First-principles data

Crystal, Space group, System, Method, Remark, Result, lab value
Ba2SrTi3O9, Cmmm, +1% biaxial strain in the (001) plane, PBEsol, -, "energy relative to the unstrained cell 2.473 meV/atom; mean in-plane stress, positive in tension 3.445 GPa", -
wurtzite ZnO, P63mc, -, PBEsol, -, elastic constant C13 110.3 GPa; elastic constant C33 213.8 GPa; elastic constant C44 36.28 GPa; Poisson's ratio (Hill average) 0.372; longitudinal speed of sound in a polycrystal 5.928 km/s; transverse speed of sound in a polycrystal 2.674 km/s, "C13 = 105 GPa (wurtzite), C33 = 213.8 GPa (wurtzite), C44 = 42.47 GPa, Poisson's ratio = 0.353 (wurtzite, Voigt average from measured single-crystal stiffnesses), longitudinal speed of sound = 6400 m/s (hexagonal, point group 6mm, single crystal, extensional mode), transverse speed of sound = 2868 m/s (ceramic, conventionally sintered, extrapolated to zero porosity, ultrasonic velocity)"
orthorhombic VCdO3, Cmcm, started as Cmcm, PBEsol, doubtful: two programs disagree under PBEsol, calculated band gap 0.03 eV, -
tetragonal TaInLaKO6, P4mm, -, HSE06, -, calculated band gap 2.89 eV, -